We ran HSE06 on r2SCAN geometries on an O atom (bonded to 1 In, 1 Ga and 1 Zn; 3.99 Å from the defect) at an O vacancy with one H 4.1 Å away (charge -1; as H on metal; the missing O was bonded to 2 Ga and 1 Zn; the metals nearest to the vacant site are In at 2.0 Å, In at 2.1 Å, In at 2.4 Å, Ga at 2.8 Å and Ga at 3.5 Å) in amorphous InGaZnO4 (a-InGaZnO4) (remark: such values missed their lab check; a learned potential made the glass; it may ionize in a larger cell; metals trap two of the electrons, and in HSE06 such forms are almost never as stable as charge +1) and found that its ¹⁷O C_Q is 5.00 MHz.

We ran HSE on K_Zr in ordered Hf0.5Zr0.5O2 (P2_1, monoclinic) (ordered alloy, elemental reference states for all atomic chemical potentials) (remark: a hybrid suits this metal reservoir poorly; not checked against measurements) and found that its formation energy with the Fermi level at midgap is 8.48 eV, its lowest-formation-energy charge state at midgap is -3 e, its ΔEf(q = +3) with the Fermi energy at the VBM is 10.22 eV, its ΔEf(q = +1) with the Fermi energy at the VBM is 11.69 eV, its ΔEf(q = -1) with the Fermi energy at the VBM is 14.11 eV and its ΔEf(q = -2) with the Fermi energy at the VBM is 15.57 eV.

When an N dangling bond (backed by two Ga and one Al) with Se in place of the N near the interface of Al2O3 on Al0.25Ga0.75N(0001) (1.3 Å inside Al0.25Ga0.75N from interface 2, Al2O3/Al0.25Ga0.75N on the (000-1) N face) is calculated with HSE (remark: one site in one model; not checked against measurements), the passivation reaction energy (negative if exothermic) exchanging atoms with trigonal Se and N2 molecules (Fermi level at mid-gap of Al0.25Ga0.75N) is -0.83 eV.

We ran r2SCAN on HSE06 geometries on Hf on Al's site next to Sc on Al's site in wurtzite AlN (P63mc) (charge -1, spin 1, about Cs symmetry, nucleus: Al with 4 N at 1.80 to 1.91 Å, 3.2 Å from the atom with the most spin, mean of 2 alike) (remark: the isotropic part lacks core polarization) and found that its isotropic ²⁷Al HFCC is 14.2 MHz and its ²⁷Al dipolar hyperfine coupling b (A∥ = a_iso + 2b) is 0.81 MHz.

When Ga on In's site next to a vacancy of In in bixbyite In2O3 (Ia-3) (on the In site with 6 O neighbours at a mean 2.19 Å and the In site with 6 O neighbours at a mean 2.19 Å, net spin 3 μB at charge +2 and 2 μB at charge +1) is calculated with r²SCAN (remark: the same atoms are lower as another defect; such energies were too low in their lab check), the Eem for electron capture at q = +2 (vertical, if radiative) is 1.25 eV.

We ran ωB97M-V/C-PCM//B3LYP-D4 on Ge-Ge bond breaking in GeH-Ge by OH⁻ in water, corner site, ten-atom Ge cage with H termination, (111)-face cluster model (3 additional explicit water molecules, 1 M etchant, direct pathway without adduct formation) (remark: this method missed its lab check; the change with temperature is unreliable; ωB97M-V's barriers for Ge and SiGe are far above those from measured etch rates) and found that its lg(k/s⁻¹) per bond from Eyring theory at 80 °C and c(etchant) = 1 mol/L is -5.4.

When Ti_Si–H_i in beta-silicon nitride (M_tot = 1 μ_B at q = -2, M_tot = 0 μ_B at q = -3, metastable state at q = -2) is calculated with DD-r2SCAN (remark: a lower electronic state was found; the pair isn't bound at some charges; such barriers missed their lab check, and real ones can be far lower), the height of the crossing point above the initial-state minimum in the configuration coordinate diagram, electron capture at q = -2 is 0.04 eV and the activation barrier for capture of an electron at charge -2, Marcus model is 0.04 eV.

We ran BEEF-vdW on rev-vdW-DF2 geometries on an ordered monolayer of the carboxylic acid C5H10O2 (R-COOH → RCOO* + ½ H2, R = butyl) on clean Pd(111) (5.09 × 10¹⁴ molecules/cm², 1 per cell) (remark: not checked against measurements; r2SCAN+rVV10's magnetism here may be an artefact) and found that its energy change per molecule on reaction of the gas with the uncoated surface (negative if energy is released) is -0.14 eV and its bare-surface work function Φ0 is 5.48 eV.

We ran HSE06+D3(BJ) on W_Hf near the amorphous HfO2/WSe2 monolayer heterointerface (d = 5.9 Å from interface 1 into a-HfO2, local coordination 7 × O) (remark: one site in one model) and found that its integrated spin density in charge state +1 is 1 μ_B, its nearest-neighbour distance of the W atom (W–O), q = +1 is 1.983 angstrom, its q_IAO(W), charge state +1 is 1.87 e and its peak single-atom spin from Hirshfeld population analysis, on W, in the +1 charge state is 0.77 μ_B.

We ran ωB97M-V//ωB97X-D3(BJ) on gaseous MnCp(CO)2(OH2) (name: aquadicarbonyl(cyclopentadienyl)manganese) (remark: not checked against measurements) and found that its VIE is 6.67 eV and its vertical detachment energy of the anion (weakly bound fragments) is 1.97 eV.

We ran HSE06 (partly with r2SCAN force constants) + T-matrix and Boltzmann transport on Mn_Hf in baddeleyite-type hafnium oxide (defect conc. 1E20/cm3, q = -2, 5 unpaired e⁻, directional avg., excl. free-carrier scattering) (remark: the same calculation in r2SCAN missed its lab check on dopants that give free carriers; the defect's scattering is probably a little low; leaves out scattering by the defect's spin or reorientation; the host's anharmonic force constants fit less well than usual) and found that its κL (300 K, defect IFC perturbation only) is 10.6 W/m·K.

We ran r2SCAN+rVV10 on a short-circuited CoAl/PbZr0.5Ti0.5O3/CoAl (001) heterostructure with Co-terminated CoAl and with PbZr0.5Ti0.5O3 in the tetragonal P4mm phase (16 cation planes thick, ending in (Zr,Ti)O2 below and PbO above, ordered alloy, CsCl-type CoAl strained to fit the film, abrupt single-domain model, polarized toward the top interface, at the interface that the polarization points away from) (remark: not checked against measurements) and found that its distance between the film's outermost cation plane and the first electrode plane is 2.19 angstrom, its first-layer buckling of the electrode is 0.01 angstrom, its Q_Bader/A of the electrode's nearer half is 2.44 e/nm², its avg. Bader charge, outermost film O is -1.21 e and its height of the film's outermost O atom relative to its last cation plane is 0.34 angstrom.